Calculated properties

| Compound | System | Method | Remark | Band composition (share of the assigned motion) [%] |
|---|---|---|---|---|
| a-SiO₂ surface at a coverage of 4.1 OH/nm² | band of the bend of CH bonded to two C (mixed with the C-C stretch of CH bonded to two C; the 2nd highest in wavenumber of 6 such; one mode per cell) at the reacting site after the step O-H* + SiPh(OMe)3 → O-SiPh(OMe)2* + MeOH, simulation cell of 1.5 nm² | r²SCAN+rVV10 | one small patch, and a learned potential made the glass; the product may have lower forms | 54 |
| Si(111):H with one H on every atop site | band of the rock of CH3 bonded to C (mixed with the C-C stretch of CH3 bonded to C; the higher in wavenumber of 2 such; 3 modes per cell) at the reacting site after the step Si-H* + Hf(NEtMe)4 → Si-Hf(NEtMe)3* + HNEtMe, simulation cell of 1.2 nm² | r²SCAN+rVV10 | the product may have lower forms | 34 |
| β-Si₃N₄(0001) surface terminated with 6.0 NH₂ and 6.0 NH per nm² | band of the rock of NH2 bonded to Si (2 modes per cell) at the reacting site before the step N-H* + SiMe2(NMe2)2 → N-SiMe(NMe2)2* + CH4, simulation cell of 1.5 nm² | r²SCAN+rVV10 | less sure, as it couples to atoms that were held | 79 |
| surface-hydroxylated α-Al₂O₃(0001) with bridge-bonded OH at an areal density of 15.3 nm⁻² | band of the Al-O stretch of OH bonded to two Al and Hf (mixed with the skeletal bend at Al bonded to six O; motion of the slab's own bonds; one mode per cell) at the reacting site after the step O-H* + HfI4 → O-HfI3* + HI, simulation cell of 1.4 nm² | r²SCAN+rVV10 | the product may have lower forms; less sure, as it couples to atoms that were held | 34 |
| H-passivated diamond(111) with a single H on each top-layer C | band of the skeletal bend at Mo bonded to C, Cl and two O (mixed with the Mo-Cl stretch of Cl bonded to Mo; one mode per cell) at the reacting site after the step C-H* + MoO2Cl2 → C-MoO2Cl* + HCl, simulation cell of 0.9 nm² | r²SCAN+rVV10 | the product may have lower forms; less sure, as it couples to atoms that were held | 79 |
| hydroxylated (1̄11) surface of monoclinic HfO₂ with 2.3 terminal OH/nm², 2.3 bridging OH/nm² and 2.3 H₂O/nm² | band of the torsion of OH2 bonded to Hf (3 modes per cell), simulation cell of 1.3 nm² | r²SCAN+rVV10 | - | 76 |